DFT results

formula & space group & functional & avg. distance from Ni to its 8 NNs [Å] \\
\hline
Fe6Co5NiPt2 & Amm2 & PBEsol & 2.425 \\